First-principles data

## Ru
DFT-PBEsol results
stiffness matrix element C13: 191.6 GPa
stiffness matrix element C33: 720.1 GPa
stiffness matrix element C44: 209.4 GPa
νH: 0.240
polycrystalline longitudinal sound velocity: 7.150 km/s
polycrystalline transverse sound velocity: 4.182 km/s
lab value: C13 168 GPa (hcp, 300 K), C33 624.2 GPa (hcp), C44 180.6 GPa (hcp), Poisson's ratio 0.251 (hcp), longitudinal speed of sound 6530 m/s (hcp, 293 K), transverse speed of sound 3740 m/s (hcp)

## PdAl in P213
DFT-PBEsol results
cell length a: 4.850 angstrom
density: 7.764 g/cm³
nearest-neighbor distance averaged over all atoms: 2.547 angstrom
lab value: a = 4.867 Å (FeSi type (B20), high-temperature phase); PdAl (rhombohedral, R-3): density 7.75 g/cm³ (298 K, X-ray density, X-ray diffraction)

## 2H-Ag, +3% uniaxial deformation along [1-100]
CHGNet 0.3.0 (machine-learned potential) results
remark: without LO-TO splitting
highest optical phonon frequency at Γ: 124 1/cm

## zinc-blende CdS
PBE0 results
computed min. direct gap: 2.879 eV
lab value: band gap 2.4 eV (sphalerite)

## 3C-CSi
PBE0@PBE results
computed E_gap: 2.9 eV
lab value: band gap 2.2 eV (β (cubic, diamond-type))

## Al3Ir in P63/mmc
DFT-r2SCAN results
heat of formation: -0.7 eV per atom

## AgPtW2 in Pmm2
revPBE results
density of states N(E) averaged over approximately EF ± 0.2 eV: 0.521 states/eV per atom
mean Fermi velocity ⟨vF⟩: 4.082 10⁵ m/s

## AgBiCl6Cs2 double perovskite in Fm-3m, 2 GPa
DFT-PBEsol results
harmonic mean of the directional hole effective masses: 0.355 m_0

## alpha-NaFeO2-type BiKS2, in the TlBiS2 lattice
DFT-PBE results
remark: doubtful
harmonic mean of the directional hole effective masses: 1.701 m_0

## N2TaWZr2 in P4mm
DFT-PBEsol results
density of states N(E) averaged over approximately EF ± 0.2 eV: 0.797 states/eV per atom
modulus of rigidity (Hill average): 67.17 GPa
Young's modulus (Voigt–Reuss–Hill average): 178.1 GPa
stiffness matrix element C11: 319.1 GPa
stiffness matrix element C12: 236.6 GPa
stiffness matrix element C13: 75.38 GPa

## CsAu in Pm-3m
DFT-PBEsol results
harmonic mean of the directional hole effective masses: 0.137 m_0
modulus of rigidity (Hill average): 8.23 GPa
Young's modulus (Voigt–Reuss–Hill average): 20.93 GPa
stiffness matrix element C11: 22.36 GPa
stiffness matrix element C12: 11.67 GPa

## HgTe3Zn2 in I-4m2
DFT-PBEsol results
computed min. direct gap: 0.393 eV

## AlCu2Pt in Fm-3m, in the ZrCu2Al lattice
DFT-r2SCAN results
computed E_gap: 0.0 eV

## LaNi2Si2 in I4/mmm
DFT-r2SCAN results
product of resistivity and electron mean free path along the c direction: 10.78 10⁻¹⁶ Ω m²

## GeSi3 in P3m1, (0001) plane strained biaxially by -3%
DFT-r2SCAN results
energy relative to the unstrained structure: 28.53 meV atom⁻¹
average in-plane stress (σxx + σyy)/2 (tensile > 0): -7.672 GPa

## ClI3Li4 in Pm-3m
DFT-r2SCAN results
heat of formation: -1.6 eV per atom